Simulation summary

According to GGA-PBEsol, the (001) surface of rock-salt VC (space group Fm-3m) (4.1 Å film) has a density of states within about 0.2 eV of the Fermi level of 0.500 states/eV per atom.
At the GGA-PBE level, an ultrathin sheet of Sc6Se3TeS5 (remark: doubtful: it includes the strain energy of another functional's geometry) shows a formation energy of -1.78 eV per atom.
According to WC, CoNiAl2 (space group P2_1) has a volume of 12.0 Å³ per atom.
At the r²SCAN level, a germanium atom occupying an antimony lattice site (GeSb) in A15 Nb3Sb (site fraction 1/8) shows a substitution energy of 0.19 eV.
According to DFT-LDA, Al2MnCu(110) (space group P4/mmm) (film 7.9 angstroms in thickness) has a density of states within about 0.2 eV of the Fermi level of 0.577 states/eV per atom, a spin polarisation near the Fermi level of -16.28 % and a largest spin moment on one atom of 3.277 μB.
At the GGA-PBEsol level, TiW3Al2C2 (space group P3m1) shows a density of states within about 0.4 eV of the Fermi level of 0.446 states/eV per atom.
According to GGA-PBE, a neutral N vacancy (site 2 of 2) in Si4N4SO (space group Cm) (30-atom cell) has a mean outward shift of the defect site's first shell of neighbours of -0.087 Å and a largest shift of a host atom of 0.272 Å.
At the rev-vdW-DF2 level, WMoTe4 (space group C2/m) shows a lattice constant a of 28.82 Å, a lattice constant b of 3.536 Å, a lattice constant c of 6.125 Å, a density of 8.606 g/cm³, a mean distance to the nearest neighbour of 2.733 Å and a β of the conventional cell of 102.3 °.
According to GGA-PBE, a neutral Au interstitial in L12 PdAu3 (space group Pm-3m) (32-atom cell, Pd-rich) has a formation energy of 4.01 eV.
At the GGA-PBE level, W2CrReO12 (space group I4/mmm) shows a formation energy of -1.78 eV per atom.
According to PBE+D3(BJ), AlInGa2O6 (space group R3) (remark: doubtful: it includes the strain energy of another functional's geometry) has an energy of mixing from AlGa3O6 and AlIn3O6 in the R3 structure of 12.34 meV/atom.
According to PET-MAD-S 1.6 (machine-learned potential), a niobium atom occupying a molybdenum lattice site (NbMo) in β-molybdenum disilicide (site fraction 1/9) has a substitution energy of -0.10 eV.